Calculations on Hf8Co4Cu3Rh (I4/mmm, No. 139) with r2SCAN yield an enthalpy of formation of -0.4 eV/atom.

With r2SCAN, we obtain for Be2Zn3SSe4 (Cm) an enthalpy of formation of -0.9 eV/atom.

With LDA, we obtain for Tl2SnF2Br2Cl2 (C2/m, No. 12) (remark: doubtful: it includes the strain energy of another functional's geometry) an enthalpy of formation of -1.7 eV/atom.

With PBEsol, we obtain for vanadium tetraphosphide (VP4) (C2/c, No. 15) an enthalpy of formation of -0.4 eV/atom.

With MACE-MPA-0 (machine-learned potential), we obtain for Mg2GaAl2InO8 (Cm, No. 8) an enthalpy of formation of -2.6 eV/atom.

With PET-MAD-S 1.6+D3(BJ) (machine-learned potential), we obtain for Ta2NbSe6H3 (Cm, No. 8) an enthalpy of formation of -0.8 eV/atom.

Calculations on NbCu2 (I4/mmm, No. 139) with BEEF-vdW (remark: doubtful: it includes the strain energy of another functional's geometry) yield an enthalpy of formation of 0.1 eV/atom.

Calculations on Hg3Zn2Te5 (R3m, No. 160) with PBEsol yield an enthalpy of formation of -0.2 eV/atom.

Calculations on Sc5Ti3N8 (R-3m, No. 166) with r2SCAN+SOC yield an enthalpy of formation of -2.1 eV/atom.

With LDA, we obtain for Sc2Ge2Se5 (Cm, No. 8) (remark: doubtful: it includes the strain energy of another functional's geometry) an enthalpy of formation of -1.1 eV/atom.

With PET-OMat-S+D3(BJ) (machine-learned potential), we obtain for Bi3InSe6 (Cmc21) an enthalpy of formation of -0.4 eV/atom.

With HSE06, we obtain for Sr4Bi2S (I4/mmm, No. 139) an enthalpy of formation of -1.3 eV/atom.

With r2SCAN+D4, we obtain for sodium peroxide (NaO) (P63/mmc, No. 194) an enthalpy of formation of -1.2 eV/atom. As measured, Na2O2 (P-62m) has a formation enthalpy of -510.9 kJ/mol (298 K).

With PET-OMat-S (machine-learned potential), we obtain for Ta3W3SiGe2 (P-6, No. 174) an enthalpy of formation of -0.2 eV/atom.

Calculations on MgZn2SnSe4 (I-42m, No. 121) with PET-OMAD-S (machine-learned potential) yield an enthalpy of formation of -0.6 eV/atom.

Calculations on KNaCdSnS4 (I-4, No. 82) with HSE06 yield an enthalpy of formation of -0.9 eV/atom.

Calculations on BaZnSe2 (P42/m, No. 84) with LDA yield an enthalpy of formation of -1.2 eV/atom.

With HSE06, we obtain for LaRh2P2 (P4/nmm, No. 129) (remark: doubtful: it includes the strain energy of another functional's geometry) an enthalpy of formation of -1.4 eV/atom.

Calculations on TbTiSi (P4/nmm, No. 129) with PBEsol yield an enthalpy of formation of -0.7 eV/atom.

Calculations on TaNb2VC2 (P3m1, No. 156) with r2SCAN yield an enthalpy of formation of -0.6 eV/atom.

With r2SCAN+D3(BJ), we obtain for Hf3Zr2Se10 (C2/m) an enthalpy of formation of -1.6 eV/atom.

With r2SCAN, we obtain for RhZn2Ga (P21/m, No. 11) an enthalpy of formation of -0.4 eV/atom.

With r2SCAN, we obtain for Co4CuAgSn8 (C2/m, No. 12) an enthalpy of formation of 0.1 eV/atom.

Calculations on Ta4Nb4Cr12CoNi3 (C2/m, No. 12) with PBEsol yield an enthalpy of formation of -0.1 eV/atom.

Calculations on PdAu3Cu2Sn8 (Pm) with PET-MAD-S 1.6 (machine-learned potential) yield an enthalpy of formation of -0.1 eV/atom.

With r2SCAN+SOC, we obtain for HfSnS2 (R-3m) (remark: doubtful: it includes the strain energy of another functional's geometry) an enthalpy of formation of -1.2 eV/atom.

Calculations on Sr2Pd2Au2As2BiSb (Imma) with r2SCAN+SOC (remark: doubtful: it includes the strain energy of another functional's geometry) yield an enthalpy of formation of -0.6 eV/atom.

Calculations on Ba2MgS2I2 (I4/mmm, No. 139) with LDA yield an enthalpy of formation of -2.1 eV/atom.

With TM, we obtain for Co2PdNi2 (R3m, No. 160) (remark: doubtful: it includes the strain energy of another functional's geometry) an enthalpy of formation of 0.1 eV/atom.

With MACE-MPA-0 (machine-learned potential), we obtain for NbPtSi (Pnma, No. 62) an enthalpy of formation of -0.8 eV/atom.

Calculations on ScAu3 (Pmmn) with HSE06 (remark: doubtful: it includes the strain energy of another functional's geometry) yield an enthalpy of formation of -0.7 eV/atom.

With vdW-DF2, we obtain for ErCoSi2 (Cmcm, No. 63) (remark: doubtful: it includes the strain energy of another functional's geometry) an enthalpy of formation of -0.4 eV/atom.